crystal & system & theory & remark & result \\
\hline
amorphous Ga-Zn-O with Ga:Zn = 1:5 & Zn atom (with a share of the trapped electrons; neighbours O at 1.96, 1.98 and 2.23 Å; nearest metal Zn at 2.42 Å; 2.22 Å from the defect) at interstitial H (charge -1; as a hydroxyl; nearest metals Zn at 2.2 Å, Zn at 2.3 Å, Zn at 2.3 Å, Zn at 2.4 Å and Zn at 2.5 Å) & HSE06 on r2SCAN geometries & such values missed their lab check; a learned potential made the glass; it may ionize in a larger cell; metals trap two of the electrons, and in HSE06 such forms are almost never as stable as charge +1 & electric quadrupole interaction constant C_Q(⁶⁷Zn) 26.9 MHz; quadrupole asymmetry parameter η 0.82 \\
O vacancy with extra NH, near the a-HfO$_{2}$/a-In$_{2}$O$_{3}$ interface & within non-crystalline HfO$_{2}$, 0.0 Å from interface no. 1 & HISS & one site in one model; shallow levels aren't counted; the passivant doesn't stay bonded at the defect; the defect moves or rebonds away from this site; includes a wider rearrangement of the stack; a more oxidized form may be more stable; its depth differs with its charge & energetically favored charge state with the Fermi level at the top of the valence band of amorphous In$_{2}$O$_{3}$ 6 e \\